Na5CuSb2 (Pmma, #51) / HSE06+D3 / ΔH_f: -0.37 eV atom⁻¹
LiScRhH6 (F-43m, #216), spin-orbit: if heavy / r2SCAN with the coupling to phonons / γ (r2SCAN, with SOC correction if any): 5.58 mJ/(mol K²)